Calculated properties

Ga4AlAs5 in Imm2, neutral Ga-on-As antisite (next to 4 Ga), 30-atom cell, from the pure elements; MACE-MPA-0 (machine-learned potential); formation energy E_f 1.3 eV
trigonal Cu2Al3 in #164, neutral vacant copper site, Cu-rich limit, 30-atom supercell; DFT (PBE); formation energy E_f 0.6 eV
Na2ZnTaO4 in P-6m2, neutral Ta vacancy, 32-atom cell, from the pure elements; PET-OMat-S (machine-learned potential); formation energy E_f 3.6 eV
Sc2MnSe4 in Fd-3m, neutral Sc vacancy, 28-atom cell, from the pure elements; r2SCAN meta-GGA (remark: doubtful: it includes the strain energy of another functional's geometry); formation energy E_f 7.4 eV
trigonal ZrSnC2 in #156, neutral vacant zirconium site (site 3 of 4), 48-atom supercell, referenced to the pure elements; r2SCAN+D3(BJ)-ATM (remark: doubtful: it includes the strain energy of another functional's geometry); formation energy E_f 8.9 eV
tetragonal Bi2O2Se in #139, neutral selenium interstitial, 25-atom supercell, referenced to the pure elements; DFT (PBEsol); formation energy E_f 2.3 eV
TiTaRu2 in P4/mmm, neutral Ti-on-Ta antisite, 32-atom cell, from the pure elements; r2SCAN meta-GGA (remark: doubtful: it includes the strain energy of another functional's geometry); formation energy E_f -1.1 eV
monoclinic ordered Hf0.75Zr0.25S2 in #12, neutral vacant hafnium site (site 2 of 2), 24-atom supercell, referenced to the pure elements; DFT (PBE) (remark: doubtful: it includes the strain energy of another functional's geometry); formation energy E_f 9.0 eV
tetragonal LiPt3CdZn3 in #115, neutral vacant zinc site (next to 2 Cd, 2 Li, 6 Pt and 2 Zn), 32-atom supercell, referenced to the pure elements; DFT (PBEsol); formation energy E_f 1.8 eV
orthorhombic ordered Mg0.75Zn0.25O in #65, neutral vacant magnesium site (site 1 of 2), 32-atom supercell, referenced to the pure elements; DFT (PBEsol) (remark: doubtful: the cell isn't fully relaxed); formation energy E_f 7.3 eV
1T-TiSe2, neutral vacant selenium site, Ti-rich limit, 27-atom supercell; DFT-LDA; formation energy E_f 0.5 eV
monoclinic GeSi2N4 in #9, neutral vacant germanium site, 28-atom supercell, referenced to the pure elements; LAK (remark: doubtful: it includes the strain energy of another functional's geometry); formation energy E_f 8.0 eV